1. tetragonal ordered W0.5Mo0.5Al in P4mm, tetragonal: PET-OMAD-S (machine-learned potential) bulk modulus B 177 GPa
2. cubic Mn4Co8ZnIn3 in Pm-3m, cubic: r²SCAN (remark: doubtful) bulk modulus B 132 GPa
3. YNiZn3 in P21/m: GGA-PBEsol bulk modulus B 91 GPa
4. FeCo3Pd3 in Imm2: EAM (force field) bulk modulus B 182 GPa
5. monoclinic Fe2Co3Pt4 in C2/m, monoclinic: GGA-PBEsol bulk modulus B 241 GPa
6. cubic Ba2MgMoO6 in Fm-3m, cubic: HSE06 bulk modulus B 134 GPa
7. monoclinic Cd2Si2SbAs3 in C2, monoclinic: r²SCAN bulk modulus B 63 GPa
8. tetragonal Hf3P in I-4, tetragonal: PET-OMat-S (machine-learned potential) bulk modulus B 136 GPa
9. tetragonal LaRu2Si2N in I4/mmm, tetragonal: HSE06 bulk modulus B 189 GPa
10. tetragonal ZrTiSi in P4/nmm, tetragonal: PET-OMAD-S (machine-learned potential) bulk modulus B 123 GPa
11. monoclinic Nb3Rh7 in C2/m, monoclinic: GGA-PBEsol bulk modulus B 269 GPa
12. tetragonal Ta2WAl in P4/mmm, tetragonal: GGA-PBEsol bulk modulus B 208 GPa
13. orthorhombic NaLi2Nb3Rh3In3 in Imm2, orthorhombic: SevenNet-l3i5 (machine-learned potential) bulk modulus B 158 GPa
14. monoclinic LaWO4 in C2/c, monoclinic: PET-OMAD-S (machine-learned potential) bulk modulus B 120 GPa
15. orthorhombic ordered Cs0.2Rb0.8I in Immm, orthorhombic: PET-OMat-S (machine-learned potential) bulk modulus B 9 GPa
16. tetragonal RbSrCl3 in P4/mbm, tetragonal: r²SCAN bulk modulus B 23 GPa
17. Ti5GeSb2 in I4/mcm: GGA-PBEsol bulk modulus B 133 GPa
18. B2 Mo0.5W0.5 in Pm-3m, cubic: EAM (force field) bulk modulus B 295 GPa
19. rhombohedral Ir4BiAs3S4 in R3, rhombohedral: PET-OMAD-S (machine-learned potential) bulk modulus B 158 GPa
20. monoclinic TiAgIn in C2/m, monoclinic: GGA-PBEsol bulk modulus B 107 GPa
21. tetragonal HfPt7 in I4/mmm, tetragonal: PET-OMat-S (machine-learned potential) bulk modulus B 229 GPa
22. Cd4ZnS4Te in R3m: PET-OMAD-S+D3(BJ) (machine-learned potential) bulk modulus B 61 GPa
23. monoclinic CaAgCu3Ni in Cm, monoclinic: r²SCAN bulk modulus B 109 GPa
24. orthorhombic Cr2Pd3Pt3 in Fmmm, orthorhombic: GGA-PBEsol bulk modulus B 231 GPa
25. trigonal Ti3InAl4N8 in P3m1, trigonal: PET-OMat-S (machine-learned potential) bulk modulus B 169 GPa
26. rhombohedral Pb6SnS7 in R-3, rhombohedral: MACE-MPA-0 (machine-learned potential) bulk modulus B 50 GPa
27. Sr4CaZn in P4/mmm: r²SCAN bulk modulus B 16 GPa
28. cubic VMnFeGa in F-43m, cubic: PET-OMat-S (machine-learned potential) bulk modulus B 193 GPa
29. monoclinic Bi2SSe2 in C2/m, monoclinic: LDA bulk modulus B 45 GPa
30. tetragonal Nb3WRh4Ni8 in I4/mmm, tetragonal: GGA-PBEsol bulk modulus B 255 GPa
31. monoclinic Zn3HgSSe3 in Pm, monoclinic: GGA-PBEsol bulk modulus B 63 GPa
32. tetragonal AgCdHgBSe4 in I-4, tetragonal: GGA-PBEsol bulk modulus B 64 GPa